DFT results

r²SCAN predicts that HfZrTaNbGe2 (C2/c) has a mean bond length at the Zr site for 5-fold coordination of 2.799 Å and a mean bond length at the Hf site for 5-fold coordination of 2.796 Å.